Formula	Case	Theory	Remark	ΔE_mix vs. isostructural 2D HfSn₂S₆ and 2D HfMo₂S₆ [meV/atom]
HfSnMoS6	sheet	DFT-r2SCAN	doubtful: the cell and its end members may not have kept one structure	33.15